{"compound": "Ta3MoN4", "space_group": "P2/m, No. 10", "system": "As atom occupying a N lattice site (AsN) (next to 1 Mo and 5 Ta), 1 in 16", "method": "HSE06", "remark": "doubtful: it includes the strain energy of another functional's geometry", "substitution energy [eV]": 4.48}